Computed values

r2SCAN predicts that CaO₁₃Sc₄Si₃ (P6₃, no. 173) has a shear modulus μ of 67 GPa and a modulus of elasticity of 172 GPa.

r2SCAN gives ordered Ge₀.₁₂₅Si₀.₈₇₅O₂ (P3₁21, no. 152) a theoretical band gap of 6.07 eV.

r2SCAN predicts that Zn2Ge2AsP3 (C2) has a theoretical density of 4.49 g/cm^3, a decomposition energy ΔE_d (compound minus competing phases) of 4 meV/atom and a cohesive energy of 3.24 eV atom⁻¹.

r2SCAN predicts that AsCdP (Pna2₁, no. 33) has a bulk modulus B of 56 GPa.

HSE06 gives ordered MgTe₀.₈S₀.₂ (I4̄m2, no. 119) a theoretical smallest direct gap of 3.06 eV.

HSE06 predicts that monoclinic AlGaO₃ (C2/m, no. 12) has an ω_max(Γ) in HSE06 without LO-TO splitting of 810 cm^-1, a HSE06 I_IR of the most intense line of 674 km/mol per formula unit, a volume-normalised total infrared band strength at the HSE06 level of 70.67 km/mol per Å³, a relative contribution of the most intense peak to the total infrared intensity at the HSE06 level of 19 % and a position of the strongest IR peak (HSE06) of 656 cm^-1.

r²SCAN+rVV10 predicts that BiGa₂Sb (I4̄2d, no. 122) (remark: without scattering by electrons) has a κ_lat along the a axis at 300 K from the phonon Boltzmann equation in r2SCAN of 14.23 W/m-K, a κ_lat,b (300 K, BTE, r2SCAN) of 14.23 W/m-K, a c-axis lattice thermal conductivity at 300 K from the Boltzmann transport equation with r2SCAN of 12.26 W/m-K, a direction-averaged phonon thermal conductivity of the isotopically pure crystal at 300 K from the Boltzmann transport equation with r2SCAN of 13.71 W/m-K and a lattice contribution to the thermal conductivity at 300 K, maximized over direction (Boltzmann equation, r2SCAN functional) of 14.23 W/m-K.

DD-RSH-CAM with spin-orbit coupling gives yttrium hafnate pyrochlore a theoretical E_g^dir − E_g (DD-RSH-CAM) of 0.00 eV.